{"formula": "a Ga vacancy near the interface of pseudomorphic Al0.5Ga0.5N on GaN(0001)", "case": "3.5 Å into the Al0.5Ga0.5N from interface 2, the N face, (000-1), of GaN against Al0.5Ga0.5N, at a site bonded to 4 N", "xc": "hybrid DFT (HSE06)", "remark": "one site in one model; this method missed its lab check", "isotropic N-14 hyperfine coupling of the atom with the most spin (charge state -1) [MHz]": 15.7}
{"formula": "O vacancy with 2 N in place of 2 O beside it near the interface of Al2SiO5 on GaN(0001)", "case": "0.8 Å into amorphous Al2SiO5 from interface 1 (Ga face, (0001), of GaN)", "xc": "hybrid DFT (HSE06)", "remark": "one site in one model; involves a charge at which two N have bonded as N2 or its anion; the defect moves or rebonds away from this site; this method missed its lab check", "isotropic N-14 hyperfine coupling of the atom with the most spin (charge state +3) [MHz]": 31.0}
{"formula": "O vacancy with added NH near the interface of Al2O3 on GaN(0001)", "case": "0.8 Å into amorphous Al2O3 from interface 1 (Ga face, (0001), of GaN)", "xc": "hybrid DFT (HSE06)", "remark": "one site in one model; this method missed its lab check", "isotropic N-14 hyperfine coupling of the atom with the most spin (charge state +1) [MHz]": 26.1}
{"formula": "nitrogen on the oxygen site near the interface of a-HfO2 on a-InGa3Zn2O8", "case": "distance to interface 1 = 0.1 Å, in a-InGa3Zn2O8, nearest neighbors 2 × Hf, 1 × In", "xc": "hybrid DFT (HSE06)", "remark": "one site in one model; this method missed its lab check", "isotropic N-14 hyperfine coupling of the atom with the most spin (charge state +3) [MHz]": 20.2}